Within r2SCAN+rVV10, melt-quenched amorphous Hf26.9Zr7.2O61.3N4.6 (remark: a learned potential made the glass) is found to have a harmonic heat capacity at 500 K of 0.343 J/(g K) and a harmonic heat capacity at 600 K of 0.354 J/(g K). melt-quenched amorphous Al-Hf-Ba-Si-O (cation ratio Al:Hf:Ba:Si = 48:26:16:10) was studied in r2SCAN+rVV10 (remark: a learned potential made the glass), where its dens. equals 5.324 g/cm3, its Young's modulus (Y) equals 104.151 GPa, its average cation coordination number equals 5.465, its average bond length equals 2.139 Å and its per-atom formation energy equals -3.358 eV/atom. Within r2SCAN+rVV10, melt-quenched amorphous S-Si-Ag (24 at.% Si and 20 at.% Ag, balance S) (remark: a learned potential made the glass; this method failed its lab check; its conductivities tend to be low) is found to have a kAF (T = 600 K) of 0.285 W/(m K). melt-quenched amorphous Hf-Al-Ti-O (cation ratio Hf:Al:Ti = 69:18:13) was studied in r2SCAN+rVV10 (remark: a learned potential made the glass), where its harmonic heat capacity at 500 K equals 0.387 J/(g K) and its harmonic heat capacity at 600 K equals 0.402 J/(g K). melt-quenched amorphous Sn-In-Al-Zn-O (cation ratio Sn:In:Al:Zn = 46:27:16:11) was studied in r2SCAN+rVV10 (remark: a learned potential made the glass; this method failed its lab check; its conductivities tend to be low), where its kAF (T = 100 K) equals 0.432 W/(m K), its kAF (T = 150 K) equals 0.584 W/(m K), its kAF (T = 200 K) equals 0.691 W/(m K), its kAF (T = 250 K) equals 0.766 W/(m K), its kAF (T = 400 K) equals 0.884 W/(m K) and its kAF (T = 500 K) equals 0.920 W/(m K). Within r2SCAN+rVV10, amorphous In62Zn25Si13 oxide (remark: a learned potential made the glass; this method failed its lab check; its conductivities tend to be low) is found to have a kAF (T = 600 K) of 0.788 W/(m K). melt-quenched amorphous ITO (In:Sn = 50:50) was studied in r2SCAN+rVV10 (remark: a learned potential made the glass), where its harmonic heat capacity at 500 K equals 0.427 J/(g K) and its harmonic heat capacity at 600 K equals 0.440 J/(g K). Within r2SCAN with HSE06's shift, melt-quenched amorphous In-W-Sn-O (cation ratio In:W:Sn = 74:15:11) (remark: a learned potential made the glass) is found to have a calculated Tauc gap of 2.985 eV and an index of refraction at 633 nm of 2.090.